Simulation summary

AuNbPtZn (P4mm) was studied in r2SCAN, where its imaginary part of the dielectric constant due to interband transitions at 0.5 eV equals 68, its imaginary part of the dielectric constant due to interband transitions at 0.75 eV equals 47, its imaginary part of the dielectric constant due to interband transitions at 1 eV equals 35, its imaginary part of the dielectric constant due to interband transitions at 1.25 eV equals 31, its imaginary part of the dielectric constant due to interband transitions at 1.5 eV equals 26 and its imaginary part of the dielectric constant due to interband transitions at 2 eV equals 17.

Within r2SCAN, Pd2SiTb (Pnma) is found to have an imaginary part of the dielectric constant due to interband transitions at 3 eV of 11 and an imaginary part of the dielectric constant due to interband transitions at 5 eV of 7.5.

Within r2SCAN, FeSc6Sn2 (P-62m) is found to have an imaginary part of the dielectric constant due to interband transitions at 3 eV of 9.8 and an imaginary part of the dielectric constant due to interband transitions at 5 eV of 6.7.

Within r2SCAN, Co2PtTi3 (P4/mmm) is found to have an imaginary part of the dielectric constant due to interband transitions at 0.5 eV of 55, an imaginary part of the dielectric constant due to interband transitions at 0.75 eV of 38, an imaginary part of the dielectric constant due to interband transitions at 1 eV of 24, an imaginary part of the dielectric constant due to interband transitions at 1.25 eV of 19, an imaginary part of the dielectric constant due to interband transitions at 1.5 eV of 15 and an imaginary part of the dielectric constant due to interband transitions at 2 eV of 17.

Within r2SCAN, PdSr2 (Pnma) is found to have an imaginary part of the dielectric constant due to interband transitions at 3 eV of 6.6 and an imaginary part of the dielectric constant due to interband transitions at 5 eV of 2.7.

Within r2SCAN, AlGaPt4Y2 (P-3m1) is found to have an imaginary part of the dielectric constant due to interband transitions at 0.5 eV of 70, an imaginary part of the dielectric constant due to interband transitions at 0.75 eV of 54, an imaginary part of the dielectric constant due to interband transitions at 1 eV of 33, an imaginary part of the dielectric constant due to interband transitions at 1.25 eV of 22, an imaginary part of the dielectric constant due to interband transitions at 1.5 eV of 19 and an imaginary part of the dielectric constant due to interband transitions at 2 eV of 11.

GeNbRh2 (I4/mmm) was studied in r2SCAN, where its imaginary part of the dielectric constant due to interband transitions at 0.5 eV equals 32, its imaginary part of the dielectric constant due to interband transitions at 0.75 eV equals 33, its imaginary part of the dielectric constant due to interband transitions at 1 eV equals 38, its imaginary part of the dielectric constant due to interband transitions at 1.25 eV equals 27, its imaginary part of the dielectric constant due to interband transitions at 1.5 eV equals 28 and its imaginary part of the dielectric constant due to interband transitions at 2 eV equals 24.

Within r2SCAN, Al3Hf2Ni (P6_3/mmc) is found to have an imaginary part of the dielectric constant due to interband transitions at 0.5 eV of 55, an imaginary part of the dielectric constant due to interband transitions at 0.75 eV of 47, an imaginary part of the dielectric constant due to interband transitions at 1 eV of 29, an imaginary part of the dielectric constant due to interband transitions at 1.25 eV of 24, an imaginary part of the dielectric constant due to interband transitions at 1.5 eV of 18 and an imaginary part of the dielectric constant due to interband transitions at 2 eV of 21.

B2GaMg2Rh5 (P4/mbm) was studied in r2SCAN, where its imaginary part of the dielectric constant due to interband transitions at 3 eV equals 10 and its imaginary part of the dielectric constant due to interband transitions at 5 eV equals 7.4.

Within r2SCAN, Ba2Ge3PdPt4 (P-4m2) is found to have an imaginary part of the dielectric constant due to interband transitions at 3 eV of 7.9 and an imaginary part of the dielectric constant due to interband transitions at 5 eV of 6.6.

Ag3BaSb2 (P-3m1) was studied in r2SCAN+rVV10, where its imaginary part of the dielectric constant due to interband transitions at 3 eV equals 12 and its imaginary part of the dielectric constant due to interband transitions at 5 eV equals 6.6.

Within r2SCAN, InP2Sc6Se3 (C2/m) is found to have an imaginary part of the dielectric constant due to interband transitions at 0.5 eV of 31, an imaginary part of the dielectric constant due to interband transitions at 0.75 eV of 20, an imaginary part of the dielectric constant due to interband transitions at 1 eV of 18, an imaginary part of the dielectric constant due to interband transitions at 1.25 eV of 16, an imaginary part of the dielectric constant due to interband transitions at 1.5 eV of 14 and an imaginary part of the dielectric constant due to interband transitions at 2 eV of 9.7.